Simulation summary

According to HSE06@PBE, a nanosheet of orthorhombic AgNO2 (space group Imm2, No. 44) (2 monolayers) has an E_vac − E_VBM of 7.55 eV. According to r2SCAN+D4, the (110) surface of rutile MgF2 (space group P42/mnm) (16.4 Å film) has an E_vac − E_VBM of 9.29 eV. According to r²SCAN, a (001)-oriented monoclinic ZnSnO3 surface (space group C2/m, No. 12) (15.3-Å-thick slab) has an E_vac − E_VBM of 8.03 eV. At the HSE06@PBE level, a (010)-oriented monoclinic HfZrO4 surface (space group Pc, No. 7) (15.1-Å-thick slab) shows an E_vac − E_VBM of 8.23 eV.